DFT results

## Pt(MeCp)Me3 adsorbed on fluorinated monoclinic HfO2(-111), with 18.3 F per nm², coverage 0.76 per nm², intact
RPBE-D3//r2SCAN+rVV10 results
remark: not checked against measurements; the surface is metastable, as it has a lower form; a bond of the surface opens
E$_{slab}$+ads − E$_{slab}$ − E$_{ads}$,free: -0.62 eV

## Ir(acac)(CO)2 adsorbed on Si-terminated IrSi(011) (axes b < a < c) precovered with 6.4 Cl per nm², 1.57 nm² cell, acac: acetylacetonate
optB88-vdW//rev-vdW-DF2 results
remark: the same calculation in rev-vdW-DF2 missed its lab check on clean surfaces; the surface itself rearranges; the layer rearranges into a higher form than its reference, and a lower one may exist
chemisorption or physisorption energy (negative if bound): -1.32 eV
shift in adsorption energy vs. the clean surface (positive if weaker): 1.32 eV

## SiF$_2$ on the silicon-terminated (021) surface of C49-phase TiSi$_2$ (lattice parameters a < c < b)
optB88-vdW//rev-vdW-DF2 results
remark: the same calculation in rev-vdW-DF2 missed its lab check
chemisorption or physisorption energy (negative if bound): -1.86 eV
formation energy (gas-phase references: HF, SiH$_4$, H$_2$): -3.05 eV

## acetic acid adsorbed on α-cristobalite SiO2(101) with 2.4 OSiMe3 and 2.4 OH per nm², coverage 0.61 per nm², intact
rev-vdW-DF2//r2SCAN+rVV10 results
remark: not checked against measurements; distant slab atoms move, so it may depend on the cell's size; one of several forms of this termination; at best metastable, as a reacted form is lower in r2SCAN+rVV10
E$_{slab}$+ads − E$_{slab}$ − E$_{ads}$,free: -0.76 eV

## aniline adsorbed on Si(110), with one H on each top Si atom, coverage 0.80 per nm², intact
HSE06-D3//r2SCAN+rVV10 results
remark: not checked against measurements
E$_{slab}$+ads − E$_{slab}$ − E$_{ads}$,free: -0.57 eV

## MoF$_4$ bound to the silicon-terminated (10-11) face of hexagonal-phase MoSi$_2$
r2SCAN+rVV10//rev-vdW-DF2 results
remark: the same calculation in rev-vdW-DF2 missed its lab check; the surface itself rearranges
chemisorption or physisorption energy (negative if bound): -2.82 eV
formation energy, ΔE$_{form}$, using solid Mo, HF gas and H$_2$ gas as references: -2.83 eV

## clean Si$_{0.5}$Ge$_{0.5}$(100)-p(2×2) with buckled dimers and adsorbed NF$_3$, coverage 0.82 per nm², intact
RPBE-D3//r2SCAN+rVV10 results
remark: the same calculation in r2SCAN+rVV10 missed its lab check; one random arrangement of the alloy; at best metastable, as a reacted form is lower in r2SCAN+rVV10
E$_{slab}$+ads − E$_{slab}$ − E$_{ads}$,free: 0.02 eV

## InEt3 adsorbed on hydroxylated β-Ga2O3(010), with 5.8 terminal OH and 5.8 bridging OH per nm², coverage 0.73 per nm², intact
ωB97M-V//r2SCAN+rVV10 results
remark: not checked against measurements
E$_{slab}$+ads − E$_{slab}$ − E$_{ads}$,free: -1.35 eV

## Ti(OiPr)4 adsorbed on bare bixbyite Y2O3(111), coverage 0.52 per nm², intact
r2SCAN+rVV10 results
remark: not checked against measurements
E$_{slab}$+ads − E$_{slab}$ − E$_{ads}$,free: -3.75 eV

## AsH$_3$ on O-precovered Ru(0001) (quarter monolayer, hcp hollows, 2×2 periodicity), coverage 0.99 per nm², intact
RPBE results
remark: not checked against measurements; at best metastable, as a reacted form is lower in r2SCAN+rVV10
E$_{slab}$+ads − E$_{slab}$ − E$_{ads}$,free: -0.78 eV

## H$_2$ on O-precovered Mo(110) (half monolayer, threefold hollows, 2×1 periodicity), coverage 0.89 per nm², intact
rev-vdW-DF2 results
remark: not checked against measurements
E$_{slab}$+ads − E$_{slab}$ − E$_{ads}$,free: -0.04 eV

## adsorbed CH$_3$OH on β-phase Mo$_2$N(001) with a mixed Mo–N termination
optB88-vdW//rev-vdW-DF2 results
remark: the same calculation in rev-vdW-DF2 missed its lab check
chemisorption or physisorption energy (negative if bound): -1.02 eV
formation energy (gas-phase references: CH$_4$, H$_2$O, H$_2$): 0.13 eV

## Ti(OMe)4 adsorbed on bare NiAl(110), coverage 1.08 per nm², intact
vdW-DF2 results
remark: the same calculation in r2SCAN+rVV10 missed its lab check; counts from the monomer, though the vapour can be largely dimers
E$_{slab}$+ads − E$_{slab}$ − E$_{ads}$,free: -1.62 eV

## SiCl$_4$ on the chlorinated rutile TiO$_2$(110) surface carrying 2.6 terminal and 2.6 bridging Cl atoms per nm², coverage 0.87 per nm², intact
RPBE-D3//r2SCAN+rVV10 results
remark: not checked against measurements; depends on the slab's thickness
E$_{slab}$+ads − E$_{slab}$ − E$_{ads}$,free: -0.46 eV

## SiCl$_4$-adsorbed hydroxylated α-Al$_2$O$_3$ (0001) surface, 15.3 bridging OH groups/nm², coverage 0.73 per nm², intact
RPBE-D3//r2SCAN+rVV10 results
remark: not checked against measurements
E$_{slab}$+ads − E$_{slab}$ − E$_{ads}$,free: -0.48 eV

## SiMe3Cl adsorbed on bare Ge(100), with buckled dimers (p(2×2)), coverage 0.78 per nm², intact
ωB97M-V//r2SCAN+rVV10 results
remark: the same calculation in r2SCAN+rVV10 missed its lab check
E$_{slab}$+ads − E$_{slab}$ − E$_{ads}$,free: -0.74 eV

## RuF3 adsorbed on the Al-terminated (100) face of RuAl after preadsorption of 5.6 CH3 species per nm², surface cell area 1.07 nm²
optB88-vdW//rev-vdW-DF2 results
remark: the same calculation in rev-vdW-DF2 missed its lab check on clean surfaces; the layer rearranges into a higher form than its reference, and a lower one may exist
chemisorption or physisorption energy (negative if bound): -7.05 eV

## atomic Cl on the (10-10) surface of GaN whose topmost Ga and N atoms each carry one NH$_2$ and one H, respectively, coverage 1.01 per nm²
r2SCAN+rVV10 results
remark: not checked against measurements
E$_{slab}$+ads − E$_{slab}$ − E$_{ads}$,free: -1.64 eV
binding energy relative to ½ Cl$_2$ (negative = more stable than ½ Cl$_2$): -0.34 eV

## MeNH2 adsorbed on bare monoclinic ZrO2(-111), coverage 0.75 per nm², intact
rev-vdW-DF2//r2SCAN+rVV10 results
E$_{slab}$+ads − E$_{slab}$ − E$_{ads}$,free: -1.36 eV

## atomic Cl adsorbed on AlN(0001), with three F for every four top Al atoms, coverage 1.00 per nm²
ωB97M-V//r2SCAN+rVV10 results
remark: not checked against measurements; the slab has an unscreened polarization field; a bond of the surface opens
E$_{slab}$+ads − E$_{slab}$ − E$_{ads}$,free: -1.44 eV
binding energy relative to ½ Cl$_2$ (negative = more stable than ½ Cl$_2$): -0.19 eV

## acetic acid adsorbed on a free monolayer of MoS2, with one top S in 16 missing, coverage 0.72 per nm², intact
RPBE-D3//r2SCAN+rVV10 results
remark: not checked against measurements
E$_{slab}$+ads − E$_{slab}$ − E$_{ads}$,free: -0.36 eV

## CF$_2$/diamond(100)-(2×1) with one H on every dimer atom, coverage 0.99 per nm², intact
HSE06-D3//r2SCAN+rVV10 results
remark: not checked against measurements
E$_{slab}$+ads − E$_{slab}$ − E$_{ads}$,free: -0.13 eV

## hexafluorobutadiene adsorbed on Ir(111), with a quarter layer of O in fcc hollows (2×2), coverage 0.98 per nm², intact
r2SCAN+rVV10 results
remark: not checked against measurements; at best metastable, as a reacted form is lower in r2SCAN+rVV10; a bond of the surface opens
E$_{slab}$+ads − E$_{slab}$ − E$_{ads}$,free: -3.00 eV

## CO$_2$ on Si-terminated NbSi$_2$(10-12)
RPBE//rev-vdW-DF2 results
remark: the same calculation in rev-vdW-DF2 missed its lab check; the surface itself rearranges; some starts fell apart, so it may be short-lived
chemisorption or physisorption energy (negative if bound): 0.23 eV
formation energy (gas-phase references: H$_2$O, CH$_4$, H$_2$): 2.25 eV

## AlBr adsorbed on Al-terminated Al3Ta(110)
RPBE//rev-vdW-DF2 results
remark: the same calculation in rev-vdW-DF2 missed its lab check; the surface itself rearranges; some starts fell apart, so it may be short-lived
chemisorption or physisorption energy (negative if bound): -1.14 eV
formation energy, ΔE$_{form}$, using solid Al, HBr gas and H$_2$ gas as references: -0.83 eV

## CF2 adsorbed on W(110), with half a layer of O in threefold hollows (2×1), coverage 0.88 per nm², intact
rev-vdW-DF2 results
remark: not checked against measurements; at best metastable, as a reacted form is lower in r2SCAN+rVV10
E$_{slab}$+ads − E$_{slab}$ − E$_{ads}$,free: -2.26 eV

## Rh(MeCp)(chd) adsorbed on Rh(211), chd: 1,3-cyclohexadiene
RPBE//rev-vdW-DF2 results
remark: the same calculation in rev-vdW-DF2 missed its lab check
chemisorption or physisorption energy (negative if bound): -0.07 eV
formation energy, ΔE$_{form}$, using solid Rh, CH$_4$ gas and H$_2$ gas as references: 14.52 eV

## W(NtBu)2(NMe2)2 adsorbed on a free monolayer of h-BN, coverage 0.74 per nm², intact
HSE06-D3//r2SCAN+rVV10 results
remark: not checked against measurements
E$_{slab}$+ads − E$_{slab}$ − E$_{ads}$,free: -0.88 eV

## Co(EtCp)2 adsorbed on Al/Co-terminated CoAl(110) precovered with 1.9 CH3CH(CH2)CH3 per nm², 1.6 nm² cell
RPBE//rev-vdW-DF2 results
remark: the same calculation in rev-vdW-DF2 missed its lab check on clean surfaces; the program warned about an electronic state
chemisorption or physisorption energy (negative if bound): 0.52 eV
shift in adsorption energy vs. the clean surface (positive if weaker): 0.40 eV

## adsorbed WF$_6$ on clean TiN(100), coverage 0.86 per nm², intact
vdW-DF2 results
remark: the same calculation in r2SCAN+rVV10 missed its lab check
E$_{slab}$+ads − E$_{slab}$ − E$_{ads}$,free: -2.93 eV

## SiH4 adsorbed on bare GaAs(110), coverage 0.74 per nm², intact
RPA+rSE@PBEsol//r2SCAN+rVV10 results
remark: not checked against measurements
E$_{slab}$+ads − E$_{slab}$ − E$_{ads}$,free: -0.30 eV

## adsorbed HCN on Al-terminated θ-CuAl$_2$(001)
r2SCAN+rVV10//rev-vdW-DF2 results
remark: the same calculation in rev-vdW-DF2 missed its lab check; the surface itself rearranges
chemisorption or physisorption energy (negative if bound): -1.72 eV
formation energy (gas-phase references: CH$_4$, NH$_3$, H$_2$): 1.87 eV